Nb2As3P, (010) film, about 8 Å thick (on the ordered crystal's own axes), with Sb for the outermost As by GGA-PBEsol -> electronic density of states near the Fermi level (within about 0.2 eV) 0.553 states/eV per atom
V2RhCoGe2 [Pmn21], (100) surface, 7.4 Å film by GGA-PBE -> electronic density of states near the Fermi level (within about 0.2 eV) 0.970 states/eV per atom
(110) NiPtSi surface [F$\bar{4}$3m, cubic], 7.8 Å thin film by DFT-LDA -> electronic density of states near the Fermi level (within about 0.2 eV) 0.525 states/eV per atom
(100) LaGeSi surface [I$\bar{4}$m2, tetragonal], 6.4 Å thin film by GGA-PBE -> electronic density of states near the Fermi level (within about 0.2 eV) 0.586 states/eV per atom
titanium monosulfide (TiS) [P$\bar{6}$m2, hexagonal] by r2SCAN meta-GGA (remark: doubtful) -> electronic density of states near the Fermi level (within about 0.2 eV) 0.150 states/eV per atom
PdPtGeSi [Pmc2$_1$, orthorhombic] by GGA-PBEsol -> electronic density of states near the Fermi level (within about 0.2 eV) 0.243 states/eV per atom
tungsten (W), film, in (110) orientation,, ~11 Å thick, outermost W replaced by Ag by WC -> electronic density of states near the Fermi level (within about 0.2 eV) 0.668 states/eV per atom
(110) Ni$_2$BaAs$_2$ surface [C2/m, monoclinic], 11.8 Å thin film by GGA-PBEsol -> electronic density of states near the Fermi level (within about 0.2 eV) 0.607 states/eV per atom
copper (Cu) [Fm$\bar{3}$m, cubic], (001) face, 10.7 Å thin film by r2SCAN meta-GGA (remark: doubtful) -> electronic density of states near the Fermi level (within about 0.2 eV) 0.315 states/eV per atom
gamma-molybdenum monocarbide [P$\bar{6}$m2, hexagonal] by GGA-PBE -> electronic density of states near the Fermi level (within about 0.2 eV) 0.207 states/eV per atom, average band velocity magnitude at E$_F$ 5.726 10⁵ m/s
(100) tetragonal tungsten disilicide surface [I4/mmm, tetragonal], 6.5 Å thin film by WC -> electronic density of states near the Fermi level (within about 0.2 eV) 0.711 states/eV per atom
(0001) corundum-type titanium(III) oxide surface, 9.3 Å thin film by PW91 -> electronic density of states near the Fermi level (within about 0.2 eV) 1.046 states/eV per atom
Ru, (111) film, about 13 Å thick, with Pd for the outermost Ru by DFT-LDA -> electronic density of states near the Fermi level (within about 0.2 eV) 1.197 states/eV per atom
tin (Sn), film, in (001) orientation,, thickness t ≈ 9 Å by WC -> electronic density of states near the Fermi level (within about 0.2 eV) 0.547 states/eV per atom
(110) fluorite-type cobalt disilicide surface, 9.4 Å thin film by GGA-PBEsol -> electronic density of states near the Fermi level (within about 0.2 eV) 0.548 states/eV per atom
CoCu2, (0001) film, about 13 Å thick ({111} on the underlying cubic axes), with Ag for the outermost Cu by GGA-PBE -> electronic density of states near the Fermi level (within about 0.2 eV) 0.857 states/eV per atom, spin polarization near E$_F$ -63.81 %, maximum spin magnetic moment on a single atom 1.756 μB
Rb2OsBr6 [Fm-3m], (111) surface, 17.9 Å film by r2SCAN meta-GGA -> electronic density of states near the Fermi level (within about 0.2 eV) 0.514 states/eV per atom, spin polarization near E$_F$ -100 %, maximum spin magnetic moment on a single atom 1.244 μB
dibarium nitride (Ba$_2$N) [R$\bar{3}$m, rhombohedral] by PW91 -> electronic density of states near the Fermi level (within about 0.2 eV) 0.656 states/eV per atom, average band velocity magnitude at E$_F$ 2.767 10⁵ m/s
ordered Cd$_{0.5}$Zn$_{0.5}$, film, in (11$\bar{2}$0) orientation,, ~9 Å thick, outermost Cd replaced by In by rSCAN -> electronic density of states near the Fermi level (within about 0.2 eV) 0.316 states/eV per atom
(0001) GaRu$_3$ surface [P6$_3$/mmc, hexagonal], 4.3 Å thin film by DFT-LDA -> electronic density of states near the Fermi level (within about 0.2 eV) 1.165 states/eV per atom
Mo$_2$W$_2$Nb [Cm, monoclinic] by GGA-PBE -> electronic density of states near the Fermi level (within about 0.2 eV) 0.466 states/eV per atom
WNbSe$_4$ [Cm, monoclinic], two-dimensional crystal, thickness of 2 layers by GGA-PBE -> electronic density of states near the Fermi level (within about 0.2 eV) 0.540 states/eV per atom
TiBeB [P$\bar{6}$m2, hexagonal] by GGA-PBE -> electronic density of states near the Fermi level (within about 0.2 eV) 0.400 states/eV per atom, average band velocity magnitude at E$_F$ 4.793 10⁵ m/s
cobalt monoboride (CoB) [Pnma, orthorhombic], (001) face, 5.8 Å thin film by RPBE -> electronic density of states near the Fermi level (within about 0.2 eV) 0.820 states/eV per atom